Calculated properties

| Formula | Symmetry | Case | Functional | Remark | Result |
|---|---|---|---|---|---|
| Cs2TeO3 | P321 | - | GGA-PBE | - | total magnetic moment per atom 0.00 μB/atom |
| Th2(CN2)N2 | P-1 | ISPIN = 1 | r²SCAN | - | bulk modulus B_0 127 GPa |
| Ba10LaVO13 (barium lanthanum vanadium oxide) | P4mm | - | r²SCAN+U | - | E_f -2.92 eV atom⁻¹ |
| TaMn intermetallic | R-3m | - | r²SCAN | - | calculated E_g 0.00 eV |
| Be3OF4 | Amm2 | - | r²SCAN | without LO-TO splitting | top zone-centre optical mode 938 cm⁻¹ |
| AgYCl6 | C2 | - | r²SCAN+rVV10 | - | mean atomic volume 27.8 Å^3/atom |
| TiFeRu4Ge2 (titanium iron ruthenium germanide) | I4_1/amd | - | r²SCAN+rVV10 | - | E_f -0.51 eV atom⁻¹ |
| Cs3AlS3 (cesium aluminum sulfide) | C2/m | - | r²SCAN | - | E_f -1.50 eV atom⁻¹ |